At the HISS level, V_O + 2 H near the a-Al<sub>2</sub>O<sub>3</sub>/a-InGaZn<sub>4</sub>O<sub>7</sub> interface (depth in a-Al<sub>2</sub>O<sub>3</sub> = 5.2 Å, relative to interface 1) (remark: one site in one model; one charge is only metastable; includes a wider rearrangement of the stack; the same calculation in HSE06 missed its lab check) shows a thermodynamic charge-state transition energy (+2/+1) measured from the valence band top of amorphous InGaZn<sub>4</sub>O<sub>7</sub> of 7.36 eV and a thermodynamic charge-state transition energy (+2/0) measured from the valence band top of amorphous InGaZn<sub>4</sub>O<sub>7</sub> of 4.07 eV.
According to HSE, O vacancy in the vicinity of the a-InGaZn<sub>4</sub>O<sub>7</sub>/a-HfO<sub>2</sub> interface (a-InGaZn<sub>4</sub>O<sub>7</sub> side, 6.7 Å from interface 1, local coordination 2 Ga + 1 Zn) (remark: one site in one model; a metastable level; the glass itself may hold the carrier; this method missed its lab check) has a thermodynamic charge-state transition energy (+1/0) measured from the valence band top of amorphous InGaZn<sub>4</sub>O<sub>7</sub> of 1.77 eV, a (+1/0) charge transition level below the CBM of amorphous InGaZn<sub>4</sub>O<sub>7</sub> of 0.70 eV, a thermodynamic charge-state transition energy (+1/0) measured from the valence band top of amorphous HfO<sub>2</sub> of 1.46 eV and a (+1/0) charge transition level below the CBM of amorphous HfO<sub>2</sub> of 4.09 eV.